Formula	Space group	Case	Method	Remark	Substitution energy E_sub [eV]
cubic Mg3N2	Ia-3	Fe_Mg center, site fraction 1/24	DFT-PBEsol	-	2.46
orthorhombic La2PtPd5	Pbam	Co_Pt center, site fraction 1/4	MACE-MPA-0 (machine-learned potential)	-	1.98
hexagonal Cu11Al	P-62m	Au_Cu center (site 4 of 4), site fraction 1/33	DFT-r2SCAN	-	-0.02
monoclinic ZrSn3S4Se4	C2/m	Br_S center (next to 2 Sn and 1 Zr), site fraction 1/8	SevenNet-l3i5 (machine-learned potential)	-	-0.77
rhombohedral InGa2Al3As6	R3	Se_As center (site 2 of 4), site fraction 1/24	rev-vdW-DF2	doubtful: it includes the strain energy of another functional's geometry	0.16
monoclinic ordered Ga0.4Al0.6P0.6Sb0.4	Cm	Zn_Ga center (site 1 of 2), site fraction 1/6	DFT (LDA)	doubtful: it includes the strain energy of another functional's geometry	0.64
4Ha-NbSe2	-	O_Se center (site 3 of 4), site fraction 1/24	SevenNet-0 (machine-learned potential)	doubtful: it includes the strain energy of another functional's geometry	-2.06
monoclinic K2ScBiTe4	P2/m	Pb_Bi center, site fraction 1/4	DFT-r2SCAN	-	0.36